Simulation summary

At the PBEsol level, YZr4O9 (No. 1) (at a pressure of 2.5 GPa) shows a volume per atom of 11.9 Å^3/atom.
At the HSE06 level, Y6AlGaN2 (No. 225) shows a volume per atom of 21.4 Å^3/atom.
At the LDA level, Ga3P2Sb (No. 44) shows a volume per atom of 21.9 Å^3/atom.
At the r2SCAN level, BeCd2O3 (No. 44) (-0.8% isotropic strain within the (001) plane) shows a volume per atom of 12.3 Å^3/atom.
According to r2SCAN+D3(BJ), ZnCdSn3O8 (No. 8) has a volume per atom of 12.9 Å^3/atom.
At the PET-OMat-S (machine-learned potential) level, AuSbSe2 (No. 166) shows a volume per atom of 23.6 Å^3/atom.
At the SevenNet-0 (machine-learned potential) level, HgAlTeI (No. 156) (remark: doubtful: it relaxed to a cell whose proportions differ from the given one's by over 8%) shows a volume per atom of 45.4 Å^3/atom.
At the LDA level, MgY2F8 (No. 12) shows a volume per atom of 12.3 Å^3/atom.
According to PET-OMat-S+D3(BJ) (machine-learned potential), Ti3SnO8 (No. 21) has a volume per atom of 12.2 Å^3/atom.
According to PBEsol, SrCuAlSi2 (I-4m2) has a volume per atom of 18.0 Å^3/atom.
According to PBEsol, Nb2FePtSn2 (No. 122) (-3% isotropic strain within the (100) plane) has a volume per atom of 18.0 Å^3/atom.
At the r2SCAN level, CdZn2STe2 (No. 119) (uniaxial strain ∥ [001]: -1.5%) shows a volume per atom of 27.2 Å^3/atom.